Calculated properties

| Crystal | Symmetry | System | Method | Volume per atom [Å³/atom] |
|---|---|---|---|---|
| ScSbTi4O11 | Cm | - | DFT (PBEsol) | 11.9 |
| AgCuAl2S4 | I-42m | - | DFT (PBEsol) | 19.3 |
| KTlPb2Br6 | R3 | - | DFT (PBEsol) | 37.3 |
| SnBi2Se2Te2 | R3m | +1.6% biaxial strain in the (0001) plane | rVV10 | 33.0 |
| SrNiSO6 | P312 | - | MACE-MPA-0 (machine-learned potential) | 12.1 |
| Mg2LaYPd2Si4 | C222 | - | DFT (PBEsol) | 18.1 |
| K2MgGeSe3S | Cm | - | MS-B86bl | 28.5 |
| Mg3Cu3Ge | R-3m | - | DFT (PBEsol) | 16.3 |
| AlScIn2N4 | R-3m | - | PET-OMat-S+D3(BJ) (machine-learned potential) | 11.2 |
| Zn2GeSiN4 | I-4 | - | PET-OMat-S (machine-learned potential) | 11.1 |
| SnSi3O8 | C2/m | - | r2SCAN meta-GGA | 8.8 |
| GeSi7 | P-43m | -1.2% uniaxial strain along [111] | DFT (PBEsol) | 20.2 |
| TaVWSi6 | Fmm2 | - | rSCAN | 13.6 |
| SrAl2PtPb | Fmm2 | - | r2SCAN+SOC | 22.8 |
| Sc3Pd2Pt | P4/mmm | - | DFT (PBEsol) | 17.4 |
| FeSi-type RuSi | P2_13 | +3% uniaxial strain along [001] | CHGNet 0.3.0 (machine-learned potential) | 13.1 |
| Nb2PtPd3 | Pmm2 | - | r2SCAN meta-GGA | 15.6 |
| cubic perovskite CsTaO3 | - | - | HSE06 hybrid DFT | 13.8 |
| MoPt2Co | P4/mmm | - | SevenNet-l3i5 (machine-learned potential) | 14.4 |
| PtZnAgSb | F-43m | - | HSE06 hybrid DFT | 18.0 |
| Ca2CrO4 | I4/mmm | - | DFT (PBEsol) | 11.4 |
| ScCuMnGe2 | I-4m2 | - | DFT-LDA | 14.9 |
| Ru4C2SSe | P-6m2 | - | HSE03+SOC | 12.6 |
| SiN2 | Pa-3 | -1% uniaxial strain along [111] | r2SCAN meta-GGA | 7.2 |